{"compound": "Ru4IrNiAl6", "space_group": "P4mm", "system": "neutral Ru vacancy (site 3 of 4), 48-atom cell", "method": "MS0", "D(E) averaged from about 0.4 eV below to about 0.4 eV above EF [states/eV per atom]": 0.489}
{"compound": "CaAg6Ga4", "space_group": "P-6m2", "method": "LDA", "D(E) averaged from about 0.4 eV below to about 0.4 eV above EF [states/eV per atom]": 0.358}
{"compound": "In6SSe8", "space_group": "Cm", "system": "neutral In vacancy (site 2 of 6), 45-atom cell", "method": "rVV10", "D(E) averaged from about 0.4 eV below to about 0.4 eV above EF [states/eV per atom]": 0.170}
{"compound": "Y3PtGa3Sn2", "space_group": "P31m", "system": "neutral C in an interstitial position (C(i)), 27-atom supercell", "method": "HSE06", "D(E) averaged from about 0.4 eV below to about 0.4 eV above EF [states/eV per atom]": 0.341}